DFT results

Task: estimate the r²SCAN+rVV10 result for interstitial W in ZnTe (F-43m) (remark: this charge state isn't settled).
Answer: QTAIM charge of the W atom with the defect in the -2 charge state 0.37 e

Q: What does r2SCAN meta-GGA give for cerium-site tungsten (W_Ce) in ceria (CeO2) (Fm-3m)?
A: The QTAIM charge of the W atom with the defect in the +2 charge state is 3.08 e.

Q: What does r2SCAN meta-GGA give for niobium-site tungsten (W_Nb) in trigonal lithium niobate?
A: The QTAIM charge of the W atom with the defect in the +1 charge state is 3.16 e and the QTAIM charge of the W atom with the defect in the 0 charge state is 3.03 e.

Task: estimate the r²SCAN+rVV10 result for interstitial tungsten (W_i) in cubic In3AlAs4 (P-43m) (ordered alloy) (remark: this charge state isn't settled).
Answer: QTAIM charge of the W atom with the defect in the +4 charge state 0.81 e and QTAIM charge of the W atom with the defect in the +2 charge state 0.52 e

Q: What does r2SCAN meta-GGA give for interstitial tungsten (W_i) in bixbyite indium oxide?
A: The QTAIM charge of the W atom with the defect in the +3 charge state is 2.41 e.

Task: estimate the r²SCAN+rVV10 result for interstitial tungsten (W_i) in greenockite (cadmium sulfide).
Answer: QTAIM charge of the W atom with the defect in the +3 charge state 1.46 e, QTAIM charge of the W atom with the defect in the +2 charge state 1.30 e and QTAIM charge of the W atom with the defect in the +1 charge state 1.05 e